## La8Al2W14O51 (#147)
r²SCAN results
mass per unit volume: 7.69 g/cc
atomisation energy per atom: 6.68 eV atom⁻¹
density of states at the Fermi energy: 0.17 per eV per atom

## ZnGaSnAs3 (C2221), temperature: 300
r2SCAN+rVV10 results
κph ∥ c (300 K, BTE, r2SCAN): 20.53 W/(m K)

## columbite-type MgV2O6
HSE results
net magnetic moment μ: 0.0 μB/atom

## CuMgHg2GaTe5 (C2221), (150) surface
r2SCAN+rVV10 results
remark: perhaps lowered by a distortion
surface formation energy: 0.4 J/m²

## Li3CuS8 (Pc)
r²SCAN results
mass per unit volume: 2.68 g/cc
energy relative to competing phases: 92 meV per atom
atomisation energy per atom: 3.20 eV atom⁻¹
density of states at the Fermi energy: 0.28 per eV per atom

## Nb4C3Cl2 (#164), spin-orbit: if heavy
r2SCAN with the coupling to phonons results
linear specific heat coefficient γel (r2SCAN, incl. any SOC correction): 12.09 mJ/(mol K²)

## OsIr2Al2Ge5 (#139), (111) surface
r²SCAN results
surface formation energy: 1.3 J/m²

## Sc2S3 (C2/m), (30-2) surface
r²SCAN results
surface formation energy: 0.5 J/m²